DFT results

Within r2SCAN meta-GGA, orthorhombic Ca3GaN3 in Cmce, #64 is found to have a nearest neighbours (Ga–N) of 1.97 Å and a nearest neighbours (Ca–N) of 2.43 Å.
Within r2SCAN meta-GGA, tetragonal LaAuGe3 in I4mm, #107 is found to have a nearest neighbours (Au–Ge) of 2.53 Å, a nearest neighbours (Ge–Ge) of 2.61 Å and a nearest neighbours (La–Ge) of 3.35 Å.
Within r2SCAN meta-GGA, tetragonal Pt2PdIn in I-4m2, #119 is found to have a nearest neighbours (Pt–In) of 2.81 Å, a nearest neighbours (Pt–Pd) of 2.81 Å and a nearest neighbours (Pt–Pt) of 2.81 Å.
monoclinic Rb2Re3Se6 in C2/c, #15 was studied in r2SCAN+rVV10, where its nearest neighbours (Se–Se) equals 2.44 Å, its nearest neighbours (Re–Se) equals 2.50 Å and its nearest neighbours (Rb–Se) equals 3.29 Å.
Within r2SCAN meta-GGA, monoclinic Na3Sr2NpO6 in C2/m, #12 is found to have a nearest neighbours (Np–O) of 2.15 Å, a nearest neighbours (Na–O) of 2.43 Å and a nearest neighbours (Sr–O) of 2.50 Å.
Ag2Co2NpS6 in C2/m was studied in r2SCAN meta-GGA, where its nearest neighbours (Co–S) equals 2.29 Å, its nearest neighbours (Np–S) equals 2.66 Å and its nearest neighbours (Ag–S) equals 2.73 Å.
Within r2SCAN+rVV10, rhombohedral SrCaPdZn in R3m, #160 is found to have a nearest neighbours (Pd–Zn) of 2.51 Å, a nearest neighbours (Ca–Zn) of 3.09 Å and a nearest neighbours (Sr–Pd) of 3.26 Å.
trigonal K3MgPu2O9 in P-3m1, #164 was studied in r2SCAN meta-GGA, where its nearest neighbours (Pu–O) equals 1.96 Å, its nearest neighbours (Mg–O) equals 2.13 Å and its nearest neighbours (K–O) equals 2.88 Å.
Within r2SCAN+U, GaWMoO6 in Pc is found to have a nearest neighbours (W–O) of 1.90 Å, a nearest neighbours (Ga–O) of 1.94 Å and a nearest neighbours (Mo–O) of 1.99 Å.
tetragonal TiNi6Al in P4/mmm, #123 was studied in r2SCAN meta-GGA, where its nearest neighbours (Ni–Al) equals 2.49 Å, its nearest neighbours (Ni–Ni) equals 2.49 Å and its nearest neighbours (Ti–Ni) equals 2.52 Å.
rhombohedral Eu3BiHf4O14 in R-3m, #166 was studied in r2SCAN meta-GGA, where its nearest neighbours (Hf–O) equals 2.07 Å, its nearest neighbours (Eu–O) equals 2.29 Å and its nearest neighbours (Bi–O) equals 2.32 Å.
Within r2SCAN+U, orthorhombic CsCeCl4 in Cmcm, #63 is found to have a nearest neighbours (Ce–Cl) of 2.68 Å and a nearest neighbours (Cs–Cl) of 3.50 Å.
tetragonal Nb5Mo in P4/mmm, #123 was studied in r2SCAN meta-GGA, where its nearest neighbours (Nb–Mo) equals 2.79 Å and its nearest neighbours (Nb–Nb) equals 2.84 Å.
Within r2SCAN meta-GGA, cubic LaPtCu4 in F-43m, #216 is found to have a nearest neighbours (Cu–Cu) of 2.50 Å, a nearest neighbours (La–Cu) of 2.97 Å and a nearest neighbours (Pt–Cu) of 2.97 Å.
Within r2SCAN meta-GGA, monoclinic Sr2Pd6In in C2/m, #12 is found to have a nearest neighbours (Pd–In) of 2.65 Å and a nearest neighbours (Sr–Pd) of 3.05 Å.
monoclinic Sr18Fe6Ru3O34 in C2/m, #12 was studied in r2SCAN+U, where its nearest neighbours (Fe–O) equals 1.89 Å, its nearest neighbours (Ru–O) equals 1.90 Å and its nearest neighbours (Sr–O) equals 2.34 Å.